Calculated properties

## Ag2Al2Te3S in C2, point defect V_Te, site 2a at 0 0.7 0, in the growth that favours it most
r2SCAN+rVV10 with HSE06 band edges results
formation energy with Fermi level in mid gap: 2.21 eV

## CaYCuTeSe2 in Cmcm, Li on Ca's site, in the growth that favours it most
r2SCAN+rVV10 with HSE06 band edges results
formation energy with Fermi level in mid gap: 0.11 eV

## Al2Si2O7 in C2/c, point defect P_Si, in the growth that favours it most
r2SCAN with HSE06 band edges results
formation energy with Fermi level in mid gap: 0.50 eV

## CdZn7Se8 in F-43m, Al on Zn's site, site 24g at 0.0 0.25 0.25, in the growth that favours it most
r2SCAN with HSE06 band edges results
remark: further charges may be stable
formation energy with Fermi level in mid gap: -0.30 eV

## Au2(Se2O5)(SeO3)2 in C2/c, point defect H_i, in equilibrium with the phases into which the crystal would decompose
r2SCAN with HSE06 band edges results
remark: further charges may be stable
formation energy with Fermi level in mid gap: 0.27 eV

## KBi4F13 in I-4, point defect O_F, site 2c at 0 0.5 0.25, in the growth that favours it most
r2SCAN with HSE06 band edges results
remark: further charges may be stable
formation energy with Fermi level in mid gap: 0.07 eV

## AgBi2InS5 in Cmc21, Sn on In's site, in the growth that favours it most
r2SCAN with HSE06 band edges results
formation energy with Fermi level in mid gap: 0.21 eV

## barytocalcite BaCa(CO3)2, point defect N_O, site 4f at 0.35 0.54 0.11, in the growth that favours it most
r2SCAN with HSE06 band edges results
formation energy with Fermi level in mid gap: 1.95 eV

## TlAlGeS3 in P21/m, point defect V_Ge, in the growth that favours it most
r2SCAN with HSE06 band edges results
formation energy with Fermi level in mid gap: -0.26 eV

## cassiterite (SnO2), point defect Ta_Sn, in the growth that favours it most
r2SCAN with HSE06 band edges results
remark: further charges may be stable
formation energy with Fermi level in mid gap: -1.31 eV

## MgS in R3m, F on S's site, site 3a at 0 0 0.53, in the growth that favours it most
r2SCAN with HSE06 band edges results
formation energy with Fermi level in mid gap: 0.57 eV

## CaAl4S7 in Pmn21, point defect Si_Al, site 4b at 0.12 0.65 0.22, in the growth that favours it most
r2SCAN with HSE06 band edges results
formation energy with Fermi level in mid gap: 0.34 eV